| Compound | Symmetry | System | Method | Remark | Surface energy [J/m2] |
|---|---|---|---|---|---|
| ordered Sr0.5Ca1.5Zn (110) surface | P4mm | 5.3 Å thick film | PBEsol | - | 0.58 |
| BaRhIrSn2 (100) surface | I-4m2 | 4.4 Å thick film | PET-OMat-S (machine-learned potential) | - | 0.75 |
| V5Cr3 (110) surface | P4/mmm | 6.1 Å thick film | r2SCAN | - | 3.06 |
| ScPd6Sn2 (10-10) surface | P-62m | 19.4 Å thick film | HSE06 | doubtful: it includes the strain energy of another functional's geometry | 1.24 |
| SrZn3 (11-20) surface | R-3m | 8.6 Å thick film | HSE06 | doubtful: it includes the strain energy of another functional's geometry | 0.77 |
| HfAu4Ga (100) surface | Cmmm | 9.8 Å thick film | r²SCAN+SOC | doubtful: it includes the strain energy of another functional's geometry | 1.06 |
| YScSe2 (10-10) surface | P-3m1 | 9.9 Å thick film | HSE06 | doubtful: it includes the strain energy of another functional's geometry | 0.77 |
| ZnAlSbTe (11-20) surface | R3m | 6.5 Å thick film | HSE06 | - | 0.47 |
| Ag8As | I4/mmm | (100) surface, 17.3 Å film | r2SCAN | - | 1.02 |
| Mn3Ge | P63/mmc | (10-11) surface, 9.0 Å film | r2SCAN | doubtful | 1.43 |
| Sc5MoN6 (010) surface | C2/m | 14.0 Å thick film | r2SCAN | - | 2.64 |
| V2Fe (10-10) surface | P-3m1 | 14.0 Å thick film | r2SCAN | - | 3.32 |